DFT results

rev-vdW-DF2//r2SCAN+rVV10 gives the reaction O-H* + SiMe(OMe)3 → O-SiMe(OMe)2* + MeOH (first ligand exchange) on α-cristobalite SiO2(101) terminated by 4.9 non-geminal single silanol groups per nm² (1.63 nm² surface cell) (remark: r2SCAN+rVV10 missed its lab check on barriers; a higher saddle may lie on the way) a transition-state energy relative to the adsorbed state of 1.11 eV, an ETS − E(separated reactants) of 0.14 eV and an activation energy of the reverse reaction starting from the adsorbed products of 1.09 eV.
rev-vdW-DF2 predicts that the reaction Rh(CH2CHCH2)(CO)2(g) + 2 H2O(g) → Rh(s) + 2 CO2(g) + 3/2 C2H2(g) + 3 H2(g) (remark: this method missed its lab check, putting depositions too far uphill) has a reaction energy (electronic) of 3.05 eV, a Gibbs free energy of reaction at 200 °C and 1 bar partial pressure of each gas of 0.50 eV, a Gibbs free energy of reaction at 300 °C and 1 bar partial pressure of each gas of 0.10 eV and a Gibbs free energy of reaction at 400 °C and 1 bar partial pressure of each gas of -0.31 eV.